Calculated properties

- Ce6B2C3Br3 in P2/m: DFT-r2SCAN B–C nearest-neighbor distance 1.52 Å, Ce–C nearest-neighbor distance 2.39 Å, Ce–Br nearest-neighbor distance 3.19 Å
- C18H30Cl2O2P2PtS2 in P-1: r2SCAN+rVV10 H–O nearest-neighbor distance 0.98 Å, H–C nearest-neighbor distance 1.08 Å, dNN(C–C) 1.37 Å, P–O nearest-neighbor distance 1.61 Å, C–S nearest-neighbor distance 1.72 Å, H–Cl nearest-neighbor distance 2.11 Å
- C18H14Cl2PdS2 in P-1: r2SCAN+rVV10 C–H nearest-neighbor distance 1.08 Å, dNN(C–C) 1.39 Å, C–S nearest-neighbor distance 1.77 Å, Pd–S nearest-neighbor distance 2.26 Å, Pd–Cl nearest-neighbor distance 2.33 Å
- CsBaAsS4 in Pnma: r2SCAN+rVV10 As–S nearest-neighbor distance 2.16 Å, Ba–S nearest-neighbor distance 3.18 Å, Cs–S nearest-neighbor distance 3.48 Å
- LiCeIBr4 in C2/m: r2SCAN+rVV10 Li–Br nearest-neighbor distance 2.60 Å, Ce–Br nearest-neighbor distance 2.70 Å, Ce–I nearest-neighbor distance 3.09 Å
- Rb3Pb2PaS6 in C2/m: r2SCAN+rVV10 Pa–S nearest-neighbor distance 2.67 Å, Pb–S nearest-neighbor distance 2.97 Å, Rb–S nearest-neighbor distance 3.25 Å
- Ba2AgAuP2 in P-6m2: r2SCAN+rVV10 Ag–P nearest-neighbor distance 2.57 Å, Au–P nearest-neighbor distance 2.57 Å, Ba–Au nearest-neighbor distance 3.40 Å
- K2Tl3GaBr6 in C2/m: r2SCAN+rVV10 Ga–Br nearest-neighbor distance 3.13 Å, K–Br nearest-neighbor distance 3.22 Å, Tl–Br nearest-neighbor distance 3.28 Å
- Y2Ag2Te3S in Cm: r2SCAN+rVV10 Y–S nearest-neighbor distance 2.71 Å, Ag–Te nearest-neighbor distance 2.81 Å
- LaY2Mg3Ir2Pd in Amm2: DFT-r2SCAN Mg–Pd nearest-neighbor distance 2.66 Å, Mg–Ir nearest-neighbor distance 2.78 Å, Y–Ir nearest-neighbor distance 2.98 Å, La–Ir nearest-neighbor distance 3.01 Å
- NbNi2Al3 in P4/mmm: DFT-r2SCAN Ni–Al nearest-neighbor distance 2.46 Å, dNN(Nb–Nb) 2.86 Å
- Y3CBi in Cmmm: DFT-r2SCAN Y–C nearest-neighbor distance 2.43 Å, Y–Bi nearest-neighbor distance 3.41 Å
- Co2P2O7·2H2O in P21/c: r2SCAN+U H–O nearest-neighbor distance 0.97 Å, P–O nearest-neighbor distance 1.51 Å, Co–O nearest-neighbor distance 2.04 Å
- Ca2MgPoO6 in P21/c: DFT-r2SCAN Po–O nearest-neighbor distance 2.04 Å, Mg–O nearest-neighbor distance 2.09 Å, Ca–O nearest-neighbor distance 2.33 Å
- LaCeMo2O8 in I-4: r2SCAN+U Mo–O nearest-neighbor distance 1.85 Å, Ce–O nearest-neighbor distance 2.45 Å, La–O nearest-neighbor distance 2.47 Å
- ZnBr2·2H2O in Immm: r2SCAN+rVV10 O–H nearest-neighbor distance 0.97 Å, Zn–O nearest-neighbor distance 2.07 Å, H–Br nearest-neighbor distance 2.36 Å, Zn–Br nearest-neighbor distance 2.39 Å
- Pb2PuI6 in C2/m: r2SCAN+rVV10 Pu–I nearest-neighbor distance 3.21 Å, Pb–I nearest-neighbor distance 3.24 Å
- Mn4Pd5Zn in P4/mmm: DFT-r2SCAN Pd–Zn nearest-neighbor distance 2.63 Å, Mn–Pd nearest-neighbor distance 2.70 Å
- La2Pd4ZnSi3 in P-4m2: DFT-r2SCAN Pd–Si nearest-neighbor distance 2.45 Å, Pd–Zn nearest-neighbor distance 2.51 Å, La–Pd nearest-neighbor distance 3.27 Å
- Nb5RhIr4 in P4/mmm: DFT-r2SCAN Nb–Ir nearest-neighbor distance 2.79 Å, Nb–Rh nearest-neighbor distance 2.79 Å
- Y6Mg23 in Fm-3m: DFT-r2SCAN dNN(Mg–Mg) 2.90 Å, Y–Mg nearest-neighbor distance 3.42 Å
- La2YScO in P4/mmm: r2SCAN+rVV10 Y–O nearest-neighbor distance 2.29 Å, La–O nearest-neighbor distance 2.63 Å, La–Sc nearest-neighbor distance 3.49 Å
- W2RuIr9 in P4/mmm: DFT-r2SCAN W–Ir nearest-neighbor distance 2.68 Å, dNN(Ir–Ir) 2.72 Å, Ru–Ir nearest-neighbor distance 2.73 Å
- K2MnBr5 in I4mm: r2SCAN+U+rVV10 Mn–Br nearest-neighbor distance 2.48 Å, K–Br nearest-neighbor distance 3.50 Å